## FeSiY (100) (P4/nmm, tetragonal), film thickness 6.0 Å
PBEsol+SOC results
magnetization M: 0.4 Bohr magnetons per atom